When Ca on Al's site next to F on O's site in α-Al2O3 (space group R-3c) (charge 0, atom: F with 3 Al at 1.83 to 2.17 Å, 1 Ca at 2.09 Å and 1 O at 2.34 Å, part of the defect) is calculated with HSE06 ΔSCF on r2SCAN geometries (remark: such values missed their lab check, which had only other elements), the F 1s core-level binding energy shift relative to substitutional F on the O site in charge state +1 is -0.32 eV. We ran PBEsol ΔSCF on r2SCAN+rVV10 geometries on an F atom (bonded to S, and to Hf of the surface) of intact adsorbed SF6 on bare m-HfO2(001) surface (θ = 0.95 nm⁻²) (remark: not checked against measurements; the surface is metastable, as it has a lower form) and found that its F 1s XPS chemical shift referenced to the F atom bonded to S in the free SF6 molecule is -0.65 eV. We ran HSE06 ΔSCF on r2SCAN+rVV10 geometries on an F atom (bonded to Xe) of intact adsorbed XeF2 on hydroxylated m-ZrO2(-111) slab with 4.5 bridge-bonded OH per nm² of surface (θ = 0.75 nm⁻²) (remark: not checked against measurements; at best metastable, as a reacted form is lower; less sure, as electrons probably drifted into a level that the hole pulls down) and found that its F 1s XPS chemical shift referenced to the F atom bonded to Xe in the free XeF2 molecule is -1.21 eV. We ran HSE06 ΔSCF on r2SCAN+rVV10 geometries on an F atom (bonded to 2 Zn of the surface) of the adsorbed product of the step WF6 → WF5* + F* on unfunctionalized (10-10) face of ZnO in the wurtzite structure (θ = 0.75 nm⁻²) (remark: not checked against measurements; the product may have lower forms) and found that its F 1s XPS chemical shift referenced to the F atom bonded to W in the free WF6 molecule is -4.58 eV. When an F atom (bonded to Mo; one of 6 alike) of gaseous molybdenum hexafluoride (MoF6) (molecule in isolation) is calculated with all-electron r2SCAN ΔSCF on r2SCAN+rVV10 geometries (remark: its lab check passed, but lacked some of these elements), the F 1s XPS chemical shift referenced to the F atom bonded to H in the free HF molecule is -1.16 eV. When an F atom (bonded to C, and to La of the surface) of intact adsorbed hexafluoroacetylacetone (enol) on bare hexagonal La2O3(0001) (coverage 0.83 per nm²) is calculated with r2SCAN ΔSCF on r2SCAN+rVV10 geometries (remark: not checked against measurements; a little less sure, as it converged slowly), the F 1s binding energy shift with respect to F bonded to C in Hhfac vapor, average of 3 like atoms is -1.75 eV and the final-state (screening) part of the F 1s shift (relative to F bonded to C in gaseous Hhfac, a mean over 3 such atoms) is -1.30 eV. When an F atom (bonded to Xe; accepting an H bond from O) of intact adsorbed XeF2 on hydroxylated (001) surface of anatase TiO2 with 4.7 terminal OH groups per nm² (θ = 0.78 nm⁻²) is calculated with r2SCAN ΔSCF on r2SCAN+rVV10 geometries (remark: not checked against measurements; the real surface's full reconstruction is left out; at best metastable, as a reacted form is lower; less sure, as electrons probably drifted into a level that the hole pulls down), the F 1s XPS chemical shift referenced to the F atom bonded to Xe in the free XeF2 molecule is -0.73 eV and the final-state relaxation contribution to the F 1s chemical shift from fluorine bonded to xenon in the free XeF2 molecule is -1.69 eV. We ran all-electron r2SCAN ΔSCF on r2SCAN+rVV10 geometries on an F atom (bonded to C; one of 2 alike) of gaseous difluoromethane (CH2F2) (molecule in isolation) and found that its F 1s XPS chemical shift referenced to the F atom bonded to H in the free HF molecule is -0.58 eV. We ran RPBE ΔSCF on r2SCAN+rVV10 geometries on an F atom (bonded to Pt of the surface) of the adsorbed product of the step MoF6 → MoF5* + F* on bare Pt(111) slab (θ = 0.94 nm⁻²) (remark: not checked against measurements; the program warned about the relaxation's electronic state; the product may have lower forms) and found that its F 1s BE shift (after adding the work function of the surface without adsorbates, reference: F attached to Mo in MoF6 vapor) is -5.96 eV. We ran PBEsol ΔSCF on r2SCAN+rVV10 geometries on an F atom (bonded to Mo, and to Ga of the surface; one of 3 alike) of intact adsorbed MoF6 on beta-Ga2O3 (010) (clean surface) (θ = 0.73 nm⁻²) (remark: not checked against measurements; the surface is metastable, as it has a lower form; partly dissociated, with a bond stretched by over 18%; at best metastable, as a reacted form is lower; a bond of the surface opens) and found that its F 1s XPS chemical shift referenced to the F atom bonded to Mo in the free MoF6 molecule is -2.10 eV. When an F atom (bonded to C, and to Ta of the surface) of intact adsorbed hexafluorobutadiene on structurally distorted (100)-oriented cubic TaN with a bare surface (θ = 0.65 nm⁻²) is calculated with r2SCAN ΔSCF on r2SCAN+rVV10 geometries (remark: not checked against measurements; the thin slab distorts; the surface is metastable, as it has a lower form; the slab is probably too thin, so it may be 0.4 eV off; at best metastable, as a reacted form is lower), the F 1s XPS chemical shift from F in the 1.31 Å F–C bond of gas-phase C4F6 (work function of the adsorbate-free surface added) is -4.93 eV, the initial-state part of the F 1s shift (relative to F bonded to C in gaseous C4F6, 1.31 Å from its heavy neighbour, after adding the adsorbate-free surface's work function) is -1.76 eV and the final-state (screening) part of the F 1s shift (relative to F bonded to C in gaseous C4F6, 1.31 Å from its heavy neighbour, after adding the adsorbate-free surface's work function) is -3.17 eV. When an F atom (in F5W; bonded to W) of the adsorbed product of the step O-H* + WF6 → O-WF5* + HF on Ge(100)-(2×1) slab with one OH at the same end of every dimer in a row and one H at the opposite end (θ = 0.78 nm⁻²) is calculated with r2SCAN ΔSCF on r2SCAN+rVV10 geometries (remark: not checked against measurements; the product may have lower forms; less sure, as electrons probably drifted into a level that the hole pulls down), the F 1s XPS chemical shift referenced to the F atom bonded to W in the free WF6 molecule is -3.86 eV and the final-state relaxation contribution to the F 1s chemical shift from fluorine bonded to tungsten in the free WF6 molecule is -2.02 eV. We ran r2SCAN ΔSCF on r2SCAN+rVV10 geometries on an F atom (bonded to C; F-C 1.37 Å; one of 4 alike) of intact adsorbed hexafluorobutadiene on bare GaN(10-10) surface (θ = 1.01 nm⁻²) (remark: not checked against measurements) and found that its F 1s binding energy shift with respect to the F–C (1.31 Å) F of the free C4F6 molecule is -3.61 eV, its initial-state part of the F 1s shift (relative to F bonded to C in gaseous C4F6, F-C 1.31 Å) is -1.90 eV and its final-state (screening) part of the F 1s shift (relative to F bonded to C in gaseous C4F6, F-C 1.31 Å) is -1.71 eV. We ran PBEsol ΔSCF on r2SCAN+rVV10 geometries on an F atom (bonded to C; F-C 1.34 Å; one of 3 alike) of intact adsorbed hexafluoroacetylacetone (enol) on bare Mo(110) slab (θ = 0.89 nm⁻²) (remark: not checked against measurements) and found that its core-level F 1s binding-energy shift (relative to F bonded to C in gaseous Hhfac, F-C 1.35 Å, after adding the adsorbate-free surface's work function) is -2.03 eV. We ran RPBE ΔSCF on r2SCAN+rVV10 geometries on an F atom (in C4F5; bonded to C; F-C 1.40 Å) of reacted hexafluorobutadiene (split into C4F5 (on Ni and Si) and F (on Si)) on clean (010)-oriented NiSi surface (Pnma convention, b shorter than a and c) (θ = 0.89 nm⁻²) (remark: not checked against measurements; the thin slab distorts; the surface is metastable, as it has a lower form; other products may be lower) and found that its EB(F 1s) plus adsorbate-free surface work function, minus EB of F bonded to C in gaseous C4F6 (F–C 1.35 Å) is -3.99 eV. We ran r2SCAN ΔSCF on r2SCAN+rVV10 geometries on an F atom (in F4Mo; bonded to Mo, and to Ta of the surface; one of 4 alike) of reacted MoF6 (split into F4Mo (on Ta) and 2 × F (on Ta)) on bare Ta(110) slab (θ = 0.81 nm⁻²) (remark: not checked against measurements; other products may be lower) and found that its F 1s BE shift (after adding the work function of the surface without adsorbates, reference: F attached to Mo in MoF6 vapor) is -3.67 eV, its F 1s BE shift, initial-state part (adsorbate-free surface WF added, reference: F bonded to Mo in gas-phase MoF6) is -0.93 eV and its F 1s BE shift due to final-state effects, referenced to F bound to Mo in MoF6 vapor (WF of the adsorbate-free surface added to the BE) is -2.74 eV. We ran PBEsol ΔSCF on r2SCAN+rVV10 geometries on an F atom (in F5Mo; bonded to Mo; F-Mo 1.82 Å; one of 3 alike) of reacted MoF6 (split into F5Mo (on O and Sn) and F (on Sn)) on bare rutile SnO2(110) (coverage 0.78 per nm²) (remark: not checked against measurements; other products may be lower; less sure, as electrons probably drifted into a level that the hole pulls down) and found that its F 1s XPS chemical shift referenced to the F atom bonded to Mo in the free MoF6 molecule is -1.35 eV. When an F atom (bonded to 2 Ga of the surface) of reacted ClF3 (split into Cl (on As), F (on As) and 2 × F (on Ga)) on bare GaAs(110) surface (θ = 0.74 nm⁻²) is calculated with PBEsol ΔSCF on r2SCAN+rVV10 geometries (remark: not checked against measurements; other products may be lower), the EB(F 1s) minus mean EB of the 3 F bonded to Cl in gaseous ClF3 is -3.50 eV. We ran r2SCAN ΔSCF on r2SCAN+rVV10 geometries on an F atom (bonded to Si; one of 2 alike) of intact adsorbed SiF2 on (101) surface of α-cristobalite SiO2 bearing 2.4 trimethylsiloxy and 2.4 OH groups per square nanometer (θ = 0.61 nm⁻²) (remark: not checked against measurements; one of several forms of this termination; at best metastable, as a reacted form is lower) and found that its F 1s XPS chemical shift referenced to the F atom bonded to Si in the free SiF2 molecule is -2.53 eV, its initial-state term of ΔEB(F 1s) relative to F attached to Si in SiF2 gas is -1.20 eV and its final-state relaxation contribution to the F 1s chemical shift from fluorine bonded to silicon in the free SiF2 molecule is -1.33 eV. When an F atom (bonded to S; one of 2 alike) of intact adsorbed SF4 on bare Rh(111) slab (θ = 1.01 nm⁻²) is calculated with RPBE ΔSCF on r2SCAN+rVV10 geometries (remark: not checked against measurements), the EB(F 1s) plus adsorbate-free surface work function, minus EB of F bonded to S in gaseous SF4 (F–S 1.56 Å) is -5.13 eV. We ran HSE06 ΔSCF on r2SCAN+rVV10 geometries on an F atom (bonded to C; one of 6 alike) of intact adsorbed hexafluoroacetylacetone (enol) on bare In0.5Ga0.5As(110) (coverage 0.69 per nm²) (remark: not checked against measurements; the alloy is an ordered stand-in) and found that its F 1s binding energy shift with respect to F bonded to C in Hhfac vapor, average of 6 like atoms is -1.93 eV. We ran r2SCAN ΔSCF on r2SCAN+rVV10 geometries on an F atom (bonded to C; F-C 1.33 Å; one of 6 alike) of intact adsorbed octafluorocyclobutane on beta-Si3N4 (0001) (clean surface) (θ = 0.67 nm⁻²) (remark: not checked against measurements; the surface is metastable, as it has a lower form; at best metastable, as a reacted form is lower; less sure, as electrons probably drifted into a level that the hole pulls down) and found that its F 1s XPS chemical shift referenced to the F atom bonded to C in the free C4F8 molecule is -0.14 eV and its final-state relaxation contribution to the F 1s chemical shift from fluorine bonded to carbon in the free C4F8 molecule is -0.82 eV. We ran r2SCAN ΔSCF on r2SCAN+rVV10 geometries on an F atom (bonded to Si of the surface; F-surface Si 1.64 Å) of reacted XeF2 (split into Xe (with no bond to the surface) and 2 × F (on Si)) on Cl-terminated Si(111) (one Cl per top-layer Si atom) (θ = 0.87 nm⁻²) (remark: not checked against measurements; other products may be lower) and found that its F 1s XPS chemical shift referenced to the F atom bonded to Xe in the free XeF2 molecule is 0.25 eV, its initial-state term of ΔEB(F 1s) relative to F attached to Xe in XeF2 gas is 1.92 eV and its final-state relaxation contribution to the F 1s chemical shift from fluorine bonded to xenon in the free XeF2 molecule is -1.67 eV. We ran r2SCAN ΔSCF on r2SCAN+rVV10 geometries on an F atom (in C4F3; bonded to C; one of 3 alike) of reacted hexafluorobutadiene (split into 3 × F (on W) and C4F3 (on W)) on bare W(110) slab (θ = 0.88 nm⁻²) (remark: not checked against measurements; other products may be lower) and found that its ΔEB(F 1s) + Φ(adsorbate-free surface), relative to the average over 6 F bonded to C in gaseous C4F6 is -3.92 eV, its initial-state part of the F 1s shift (relative to F bonded to C in gaseous C4F6, a mean over 6 such atoms, after adding the adsorbate-free surface's work function) is -0.90 eV and its final-state (screening) part of the F 1s shift (relative to F bonded to C in gaseous C4F6, a mean over 6 such atoms, after adding the adsorbate-free surface's work function) is -3.02 eV.